First-principles data

crystal & space group & case & theory & remark & log10 of the solubility in He atoms per host atom (100 °C) & log10 of the solubility in He atoms per host atom (400 °C) & log10 of the solubility in He atoms per host atom (800 °C) \\
\hline
molybdenum silicide (Mo₃Si) & Pm3̄n, #223 & helium interstitial defect (Heᵢ), in a 1 bar helium atmosphere, barring compound formation & r²SCAN & not checked against measurements & -82.7 & -48.6 & -32.7 \\
Ta & Im3̄m, #229 & He–vacancy complex, He atmosphere, P = 1 bar, vacancy fraction at its equilibrium value, no compounds assumed to form & r2SCAN+rVV10 on rescaled r2SCAN geometries & not checked against measurements & -74.0 & -43.4 & -29.2 \\
ZrN & Fm-3m & interstitial He, under 1 bar of He, if no compound forms & r²SCAN & not checked against measurements & -61.4 & -37.0 & -25.7 \\